DFT results

Task: estimate the HSE06 on r2SCAN+rVV10 geometries result for a vacuum-separated ZrO2 (010) slab containing 2 cation planes and constructed from the non-centrosymmetric orthorhombic structure (space group Pca2_1) (P ∥ c, 2 H2O(ads) per face, 27 Å² cell) (remark: not checked against measurements; the bare film is only metastable; sensitive to the arrangement of H).
Answer: change in ionisation energy from the bare film (from the bulk band edge, mean of both faces) -0.15 eV

Task: estimate the one-shot HSE06 on r2SCAN+rVV10 orbitals and geometries result for a freestanding (101)-oriented rutile GeO2 (P42/mnm) film 6 cation layers thick (2×1 slab, coverage of 5 HF per 46 Å² on each face) (remark: not checked against measurements; some molecules are loosely bound and turn easily; sensitive to the arrangement of H).
Answer: change in ionisation energy from the bare film (from the bulk band edge, mean of both faces) 0.11 eV